Simulation summary

According to DFT (PBEsol), ScHfZn2 (P4/mmm) has a lowest q = 0 optical phonon frequency ν_opt (minus sign if imaginary) of 121.7 cm^-1.

At the DFT-LDA level, ZrMnZn4 (F-43m, #216) shows a DOS near E_F (about ±0.4 eV) of 0.415 states/eV per atom, a spin polarisation of the electronic states near the Fermi level of -78.46 %, a Hill shear modulus of 80.24 GPa, a VRH-averaged elastic modulus E of 203.3 GPa, a single-crystal elastic constant C11 of 253.7 GPa and a single-crystal elastic constant C12 of 91.50 GPa.

According to WC, the MnFe4 (0001) surface (R-3m, #166) (t_film = 12.1 Å) has a work function φ of 3.74 eV.

At the r2SCAN+D3(BJ) level, MgZr2Ti (P4/mmm, #123) shows a DOS near E_F (about ±0.4 eV) of 0.849 states/eV per atom.